Computed values

We ran ωB97X-D3(BJ) on the transition state of the gas-phase ligand exchange Ir(CH2CHCHCH2)Cp + Al(CH3)3 → Ir(CH2CHCHCH2)(CH3) + Al(CH3)2Cp (step 1 of 2 along the singlet reaction coordinate) and found that its iridium–carbon distance for the bond that the reaction cleaves is 2.18 Å, its Ir-C Mayer bond order (bond broken by the reaction) is 1.45, its aluminum–carbon distance for the bond that the reaction cleaves is 2.00 Å, its Al-C Mayer bond order (bond broken by the reaction) is 0.93, its Ir–C distance (bond formed in the reaction) is 2.75 Å and its Ir-C MBO (bond formed on reaction) is 0.17.
We ran ωB97X-D3(BJ) on the product complex of the gas-phase protolysis Ir(EtCp)(CO)2 + HCl → IrCl(CO)2 + EtCpH (singlet; EtCpH: 1-ethylcyclopentadiene) and found that its iridium–carbon distance for the bond that the reaction cleaves is 2.28 Å, its Ir-C Mayer bond order (bond broken by the reaction) is 0.84, its hydrogen–chlorine distance for the bond that the reaction cleaves is 4.97 Å, its H-Cl Mayer bond order (bond broken by the reaction) is 0.00, its Ir–Cl distance (bond formed in the reaction) is 2.33 Å and its Ir-Cl MBO (bond formed on reaction) is 0.72.
When the transition state of the gas-phase protolysis Ir(CH2CHCHCH2)Cp + HCOOH → Ir(CH2CHCHCH2)(HCOO) + CpH (reaction path with 2S+1 = 1) is calculated with ωB97X-D3(BJ), the breaking Ir–C bond length is 2.28 Å, the Mayer bond order of the breaking Ir–C bond is 0.91, the breaking H–O bond length is 1.26 Å, the Mayer bond order of the breaking H–O bond is 0.42, the Ir-O distance (forming bond) is 2.13 Å and the Mayer's bond order for the nascent iridium-oxygen bond is 0.37.